SnFr2I4, (100) slab, film thickness ~9 Å, plane indexed on the ordered lattice, Br replacing the outermost I atoms / TASK / conduction band minimum below the vacuum level 2.64 eV
Zn2Pt3Ti2 (#166), substitutional Al impurity at the Zn site (Al_Zn), sublattice concentration 1/8 / rev-vdW-DF2 (remark: doubtful: it includes the strain energy of another functional's geometry) / substitution energy E_sub -0.53 eV
Ti3MoWRh (I4/mmm) / PET-OMat-S (machine-learned potential) / S-wave velocity of the polycrystalline material 2.169 km/s / Θ_D (elastic) 292.1 K
Ga4InP4As (#44), substitutional Mg impurity at the Ga site (Mg_Ga) (site 3 of 4), sublattice concentration 1/12 / LDA (remark: doubtful: it includes the strain energy of another functional's geometry) / substitution energy E_sub 0.64 eV